Calculated properties

Mo substituting for Ni at the Σ3 (111)[1-10] symmetric tilt grain boundary in CsCl-type NiAl (substituting for Ni 2.6 Å from the boundary plane, one solute atom per 0.57 nm²) was studied in r2SCAN (remark: not checked against measurements), where its E_seg relative to a substitutional site in bulk NiAl (negative if bound) equals -0.27 eV.